Computed values

Within PBEsol, a neutral S vacancy in Ac2SH4 (R-3m) (49-atom cell) is found to have a mean outward relaxation of the nearest neighbours around the defect of -0.034 Å and a maximum host-atom displacement of 0.092 Å.

Within HSE06, a (101) film of TaAs2 (about 10 Å thick, with Si for the outermost As) is found to have an electronic density of states near the Fermi level (within about 0.2 eV) of 0.345 states/eV per atom.

Cd6SSe2Te3 (Pmm2) was studied in r2SCAN, where its calculated largest energy gap near the Fermi level equals 0.917 eV and its calculated energy gap between occupied and unoccupied states equals 0.917 eV.

Within TM, Cd substituting for Mg (Cd(Mg)) in Al4MgSr (P-3m1, trigonal) (1-in-9 replacement) (remark: doubtful) is found to have an electronic density of states near the Fermi level (within about 0.4 eV) of 0.501 states/eV per atom.

Sr3SiCl2(010) surface (Immm, orthorhombic) (13.2 Å thick film) was studied in HSE06, where its calculated bandgap equals 0.68 eV.

A nanosheet of Y2O2BrI (P4mm, tetragonal) (thickness 1 layer) was studied in r²SCAN+D3(BJ)-ATM, where its formation energy equals -3.23 eV/atom.

Within rev-vdW-DF2, ordered Al2Se2.5S0.5 (Cm, monoclinic) (remark: doubtful: it includes the strain energy of another functional's geometry) is found to have a formation energy of -0.91 eV/atom.

Within PBEsol, ZrSeS (Imma, orthorhombic) is found to have an atomic volume of 23.8 Å³ per atom.